DFT results

HSE06 gives a neutral rhodium-on-nickel antisite (Rh_Ni) in Rh2NiGa3 in P4/mmm (supercell size: 24 atoms) a DOS within ~0.4 eV of EF of 0.289 states/eV per atom. r2SCAN predicts that Lu substituting for Sc in K2ScRuO6 in Fm-3m (1 in 4) has a DOS within ~0.4 eV of EF of 0.403 states/eV per atom. PBEsol gives a neutral hafnium-on-scandium antisite (Hf_Sc) in ScHfN in P3m1 (supercell size: 27 atoms) a DOS within ~0.4 eV of EF of 0.711 states/eV per atom. optB88-vdW predicts that F substituting for N (site 1 of 2) in Sc10Ge4N3 in I4/mmm (1 in 6) has a DOS within ~0.4 eV of EF of 0.724 states/eV per atom. PBEsol predicts that Cl substituting for C (next to 3 Hf and 3 Zr) in Hf3Zr2C2N3 in Cm (1 in 6) has a DOS within ~0.4 eV of EF of 0.266 states/eV per atom. TM gives K3Na3Nb8P5O35 in R32 a DOS within ~0.4 eV of EF of 0.151 states/eV per atom. TM predicts that Zr4NiC3 in P63/mmc has a DOS within ~0.4 eV of EF of 0.326 states/eV per atom. PBEsol gives the neutral ruthenium vacancy (V_Ru) in Ba2TiRuO6 in Fm-3m (supercell size: 40 atoms) (remark: doubtful: the average over energy may be far from the value at the Fermi level itself, and can even change the other way) a DOS within ~0.4 eV of EF of 0.505 states/eV per atom. r2SCAN predicts that a neutral As vacancy (site 1 of 2) in Y6As3TeS2 in C2/m (36-atom cell) has a DOS within ~0.4 eV of EF of 0.380 states/eV per atom. LDA predicts that a zirconium atom occupying a hafnium lattice site (Zr_Hf) (site 2 of 3) in Hf3Ti4C2N5 in R3m (Zr doping level: 11.1%) has a DOS within ~0.4 eV of EF of 0.337 states/eV per atom. LDA gives a nitrogen atom occupying a sulfur lattice site (N_S) in luzonite Cu3AsS4 (1 in every 16 substituted) a DOS within ~0.4 eV of EF of 0.358 states/eV per atom. MS-PBEl gives a neutral Mo vacancy in Ti3MoSi4 in Cmc21 (32-atom cell) a DOS within ~0.4 eV of EF of 0.469 states/eV per atom. PBEsol predicts that TaNb3Ni16Al4 in P-43m has a DOS within ~0.4 eV of EF of 0.881 states/eV per atom and an ω_max(Γ) of the simulation cell of 427.9 cm^-1. r²SCAN+SOC predicts that a neutral gold-on-zirconium antisite (Au_Zr) in Zr3Pt2AuAl3 in P31m (supercell size: 54 atoms) has a DOS within ~0.4 eV of EF of 0.487 states/eV per atom. HISS predicts that a barium atom occupying a strontium lattice site (Ba_Sr) in Sr2CaPd4In3 in C222 (1 in every 6 substituted) has a DOS within ~0.4 eV of EF of 0.434 states/eV per atom. HSE06 predicts that a sulfur atom occupying a nitrogen lattice site (S_N) (site 1 of 3) in HfZrCN in P3m1 (1 in every 9 substituted) has a DOS within ~0.4 eV of EF of 0.194 states/eV per atom. HSEsol gives Ti3MoN2 in C2/m a DOS within ~0.4 eV of EF of 0.377 states/eV per atom. r2SCAN predicts that Mg2TiGa in P4/mmm has a DOS within ~0.4 eV of EF of 0.527 states/eV per atom. r²SCAN+SOC gives TaNbN2 in P321 a DOS within ~0.4 eV of EF of 0.116 states/eV per atom. WC predicts that Bi substituting for Sn (site 1 of 2) in SnGe4 in Cm (1 in 6) has a DOS within ~0.4 eV of EF of 0.151 states/eV per atom. r2SCAN predicts that a silicon atom occupying a tin lattice site (Si_Sn) in L12 Pt3Sn in Pm-3m (Si doping level: 25%) has a DOS within ~0.4 eV of EF of 0.271 states/eV per atom. HSE06 gives Y3AsTe2 in P-3m1 a DOS within ~0.4 eV of EF of 0.423 states/eV per atom. PBEsol predicts that TiAg8 in I4/mmm has a DOS within ~0.4 eV of EF of 0.704 states/eV per atom, a spin polarization ratio near the Fermi energy of 22.76 % and a maximum atom-resolved spin moment of 0.874 μB. HSE06 predicts that a vanadium atom occupying a tantalum lattice site in L12 TaRh3 (1 in every 8 substituted) has a DOS within ~0.4 eV of EF of 0.375 states/eV per atom. TM gives the neutral calcium vacancy (V_Ca) (site 3 of 3) in Ca5Mg in P4/mmm (supercell size: 24 atoms) a DOS within ~0.4 eV of EF of 1.114 states/eV per atom. PBEsol gives O substituting for N (next to 3 Hf and 3 Zr) in Hf2Zr2VN5 in R-3m (1 in 20) (remark: doubtful: the cells may differ in a second way, such as a distortion that only some of them made, so their differences needn't come from the stated change) a DOS within ~0.4 eV of EF of 0.398 states/eV per atom. r2SCAN gives a bismuth atom occupying a silver lattice site (Bi_Ag) in RhAgF6 in R-3 (1 in every 4 substituted) a DOS within ~0.4 eV of EF of 0.390 states/eV per atom, a spin polarization ratio near the Fermi energy of -72.84 %, a total magnetization of the cell of 6 μB and a maximum atom-resolved spin moment of 0.681 μB. PBEsol predicts that an indium atom occupying a gallium lattice site (In_Ga) (9-fold site) in SrAu6Ga4 in P-6m2 (1 in every 12 substituted) has a DOS within ~0.4 eV of EF of 0.339 states/eV per atom. HISS predicts that a tantalum atom occupying a zirconium lattice site (Ta_Zr) in Zr4NbGa3 in I4/mcm (Ta doping level: 12.5%) has a DOS within ~0.4 eV of EF of 0.669 states/eV per atom. PBEsol gives Sr4Cu4Si3Ge5 in Cm a DOS within ~0.4 eV of EF of 0.343 states/eV per atom and an alloy formation enthalpy from the Cmcm parent compounds SrCuSi2 and SrCuGe2 of 4.812 meV atom⁻¹. r2SCAN gives Mn2CoSn3 in Cmmm a DOS within ~0.4 eV of EF of 0.535 states/eV per atom, a spin polarization ratio near the Fermi energy of -11.06 % and a maximum atom-resolved spin moment of 3.515 μB. PBEsol gives Zr2Pd3PtSi4 in C222 a DOS within ~0.4 eV of EF of 0.525 states/eV per atom and an alloy formation enthalpy from the I4/mmm parent compounds ZrPt2Si2 and ZrPd2Si2 of -6.914 meV atom⁻¹.